First-principles data

Formula & Space group & Case & Theory & Remark & Result & measured \\
\hline
GaRhLi$_2$ & F$\bar{4}$3m & +2.4% equibiaxial strain in (001) & HSE06 & doubtful & E$_{strained}$ − E$_{unstrained}$ 2.289 meV atom⁻¹ & - \\
ordered TiS$_{1.5}$Se$_{0.5}$ & P3m1 & - & vdW-DF-cx & - & density of states within about 0.2 eV of the Fermi energy 0.547 states/eV per atom & - \\
ZnGeTe & P3m1 & - & rSCAN & - & density of states within about 0.2 eV of the Fermi energy 0.347 states/eV per atom; Fermi velocity averaged over the Fermi surface 8.087 10⁵ m/s & - \\
Nb$_2$Zr$_2$Ge$_3$ & C2/m & +0.75% equibiaxial strain in (001) & r2SCAN & - & calculated electronic band gap 0.00 eV & - \\
Pt$_3$VSe$_6$Te$_2$ & P3m1 & - & SOGGA & - & magnetic moment per atom 0.13 μ_B/atom & - \\
Al$_3$Ga$_4$N$_3$As$_4$ & Imm2 & +2% equibiaxial strain in (010) & PET-OMat-S (machine-learned potential) & - & atomic volume 18.0 Å^3/atom & - \\
AgPt$_5$ & P$\bar{6}$2m & - & PBEsol & - & atomic volume 15.3 Å^3/atom & - \\
AtIBr$_2$ & Cmc2$_1$ & - & PET-MAD-S 1.6+D3(BJ) (machine-learned potential) & doubtful: it relaxed to a cell whose proportions differ from the given one's by over 8%; without LO-TO splitting & highest optical phonon frequency at Γ 213 cm^-1 & - \\
Al$_6$CuAgNi$_2$ & P3m1 & - & PBEsol & - & ΔE$_f$ -0.36 eV per atom & - \\
Ni$_3$Cu$_3$Fe & R3m & - & EAM (force field) & - & atomic volume 11.4 Å^3/atom & - \\
Ag$_3$Ca$_3$As$_2$Sb & P$\bar{6}$2m & - & MACE-MPA-0 (machine-learned potential) & without LO-TO splitting & highest optical phonon frequency at Γ 211 cm^-1 & - \\
PbTe & P63mc & - & HSE06 & - & calculated smallest direct gap 0.242 eV & PbTe (rocksalt, Fm-3m): smallest direct gap 0.32 eV (300 K) \\